Calculated properties

Q: What does SevenNet-l3i5 (machine-learned potential) give for Mn4GaAl (No. 65) (remark: doubtful: it relaxed to a cell whose proportions differ from the given one's by over 8%)?
A: The shear modulus (Hill average) is 62.01 GPa, the Young's modulus (Hill average) is 158.7 GPa, the Poisson's ratio (Hill average) is 0.279, the longitudinal speed of sound in a polycrystal is 5.312 km/s, the transverse speed of sound in a polycrystal is 2.939 km/s and the elastic Debye temperature is 423.5 K.

Q: What does MACE-MPA-0 (machine-learned potential) give for Hf3Zr2TiGe3 (No. 38)?
A: The shear modulus (Hill average) is 65.66 GPa, the Young's modulus (Hill average) is 169.9 GPa, the highest zone-centre vibration of the computed cell is 249.3 cm⁻¹, the energy of mixing from HfTiGe and HfZrGe in the P-62m structure is 9.242 meV/atom, the Poisson's ratio (Hill average) is 0.293 and the longitudinal speed of sound in a polycrystal is 4.838 km/s.

Task: estimate the PET-OMat-S (machine-learned potential) result for Y2Au2Pb (No. 136).
Answer: shear modulus (Hill average) 26.11 GPa, Young's modulus (Hill average) 69.56 GPa, elastic constant C11 99.31 GPa, elastic constant C12 60.66 GPa, elastic constant C13 53.34 GPa and elastic constant C33 89.96 GPa

Task: estimate the r²SCAN+rVV10 result for Fe2Te (P-3m1) (remark: doubtful).
Answer: shear modulus (Hill average) 22.96 GPa, Young's modulus (Hill average) 58.05 GPa, elastic constant C11 125.6 GPa, elastic constant C12 47.53 GPa, elastic constant C13 10.38 GPa and elastic constant C33 44.61 GPa

Task: estimate the SevenNet-0 (machine-learned potential) result for ScIrAl2 (No. 63).
Answer: shear modulus (Hill average) 21.20 GPa, Young's modulus (Hill average) 59.69 GPa, Poisson's ratio (Hill average) 0.408, longitudinal speed of sound in a polycrystal 4.402 km/s, transverse speed of sound in a polycrystal 1.736 km/s and elastic Debye temperature 227.0 K

Task: estimate the SevenNet-l3i5 (machine-learned potential) result for Ni2CuAl2 (P3m1).
Answer: shear modulus (Hill average) 45.53 GPa, Young's modulus (Hill average) 123.5 GPa, elastic constant C11 204.5 GPa, elastic constant C12 126.6 GPa, elastic constant C13 90.13 GPa and elastic constant C33 268.7 GPa

Task: estimate the MACE-MPA-0 (machine-learned potential) result for InAlB4N6 (No. 156).
Answer: shear modulus (Hill average) 126.3 GPa, Young's modulus (Hill average) 321.8 GPa, elastic constant C11 438.1 GPa, elastic constant C12 136.6 GPa, elastic constant C13 147.2 GPa and elastic constant C33 395.7 GPa

Q: What does PET-OMAD-S (machine-learned potential) give for V2WSi2 (No. 127)?
A: The shear modulus (Hill average) is 107.2 GPa, the Young's modulus (Hill average) is 274.6 GPa, the elastic constant C11 is 356.5 GPa, the elastic constant C12 is 191.7 GPa, the elastic constant C13 is 134.6 GPa and the elastic constant C33 is 280.3 GPa.

Q: What does MACE-MPA-0 (machine-learned potential) give for MgPd2Cu (No. 225)?
A: The shear modulus (Hill average) is 33.90 GPa, the Young's modulus (Hill average) is 92.66 GPa, the elastic constant C11 is 128.0 GPa, the elastic constant C12 is 109.6 GPa, the elastic constant C44 is 74.56 GPa and the Poisson's ratio (Hill average) is 0.367.

Q: What does MACE-MPA-0 (machine-learned potential) give for Pb2HgO2Cl2 (No. 12)?
A: The shear modulus (Hill average) is 9.54 GPa, the Young's modulus (Hill average) is 26.20 GPa, the Poisson's ratio (Hill average) is 0.373, the longitudinal speed of sound in a polycrystal is 2.516 km/s, the transverse speed of sound in a polycrystal is 1.133 km/s and the elastic Debye temperature is 133.9 K.

Task: estimate the PET-OMAD-S (machine-learned potential) result for NaHClBr (No. 8).
Answer: shear modulus (Hill average) 2.29 GPa, Young's modulus (Hill average) 6.48 GPa, Poisson's ratio (Hill average) 0.415, longitudinal speed of sound in a polycrystal 2.644 km/s, transverse speed of sound in a polycrystal 1.009 km/s and elastic Debye temperature 115.5 K

Task: estimate the PET-MAD-S 1.6 (machine-learned potential) result for Hf8ZrTi3N4 (No. 12).
Answer: shear modulus (Hill average) 73.09 GPa, Young's modulus (Hill average) 186.8 GPa, highest zone-centre vibration of the computed cell 599.4 cm⁻¹, energy of mixing from Hf2TiN and Hf2ZrN in the Immm structure 17.71 meV/atom, Poisson's ratio (Hill average) 0.278 and longitudinal speed of sound in a polycrystal 4.687 km/s

Task: estimate the PET-OMat-S (machine-learned potential) result for Zr3Ti5Cd4Au4 (No. 6).
Answer: shear modulus (Hill average) 38.82 GPa, Young's modulus (Hill average) 103.2 GPa, highest zone-centre vibration of the computed cell 249.9 cm⁻¹, energy of mixing from Ti2CdAu and Zr2CdAu in the P21/m structure 17.59 meV/atom, Poisson's ratio (Hill average) 0.330 and longitudinal speed of sound in a polycrystal 4.026 km/s

Q: What does PET-OMat-S (machine-learned potential) give for L12 Fe3Ga?
A: The shear modulus (Hill average) is 57.89 GPa, the Young's modulus (Hill average) is 150.8 GPa, the elastic constant C11 is 156.0 GPa, the elastic constant C12 is 113.0 GPa, the elastic constant C44 is 109.4 GPa and the Poisson's ratio (Hill average) is 0.302.

Q: What does EAM (force field) give for Au2Ag7 (P-62m)?
A: The shear modulus (Hill average) is 26.55 GPa, the Young's modulus (Hill average) is 73.52 GPa, the elastic constant C11 is 152.5 GPa, the elastic constant C12 is 86.85 GPa, the elastic constant C13 is 72.91 GPa and the elastic constant C33 is 185.7 GPa.

Q: What does GFN1-xTB (tight binding) give for Al4PAs2Sb (No. 82)?
A: The shear modulus (Hill average) is 27.61 GPa, the Young's modulus (Hill average) is 73.22 GPa, the elastic constant C11 is 94.53 GPa, the elastic constant C12 is 58.74 GPa, the elastic constant C13 is 58.09 GPa and the elastic constant C33 is 91.77 GPa.